Within r2SCAN meta-GGA, Th₂SiGeTe₂ (P4/mmm) (superlattice, 1/1 stacking) is found to have an average volume per atom of 27.1 Å3/atom.
Within SevenNet-0 (machine-learned potential), Fe₂CoPt₃NiRh (Pm) (superlattice, 2/2 stacking) is found to have a modulus of rigidity (Hill average) of 57.49 GPa and an E_VRH of 156.7 GPa.
K₄BrClI₂ (Cm) (superlattice, 1/1 stacking) was studied in PET-OMAD-S+D3(BJ) (machine-learned potential), where its enthalpy of formation equals -1.89 eV/atom.
A freestanding sheet of TiS₂ (bilayer, 180° twist, S on top of Ti) was studied in DFT-LDA, where its average DOS within approximately ±0.2 eV of the Fermi level equals 0.172 states/eV per atom.
HfZrCN (P-6m2) (superlattice, 4/4 stacking) was studied in WC, where its average DOS within approximately ±0.4 eV of the Fermi level equals 0.247 states/eV per atom.
Within revPBE+D3, a freestanding sheet of SnSSe (bilayer, 180° twist, Se on top of S) (remark: doubtful) is found to have an E_vac − E_CBM of 6.06 eV.
A sheet of HfSTe (two layers, parallel, Te over Hf) was studied in DFT (PBEsol), where its calculated E_gap equals 0.00 eV.
InGaAl2P4 (Pm) (3 + 3 superlattice) was studied in DFT (PBEsol), where its CBM effective mass equals 0.37 mₑ.
TaNbP₂ (Imm2) was studied in DFT (PBE), where its enthalpy of formation equals -0.98 eV/atom.
Nb₂Re (Fmmm) was studied in r2SCAN meta-GGA, where its average volume per atom equals 16.7 Å3/atom.
V₂TaTiC₄ (P2/m) (superlattice, 1/1 stacking) was studied in SevenNet-l3i5 (machine-learned potential), where its average volume per atom equals 9.9 Å3/atom.
Within r²SCAN+rVV10, a freestanding sheet of WS₂ (bilayer, parallel stacking, S over S) is found to have an E_vac − E_CBM of 3.92 eV.